{"formula": "Al8PAs3Sb4", "sg": "Pm", "case": "neutral Sb vacancy (site 4 of 4), 32-atom cell", "xc": "SOGGA", "remark": "doubtful", "M_tot per cell [μ_B]": 0.055, "largest atomic spin magnetic moment [μ_B]": 0.004}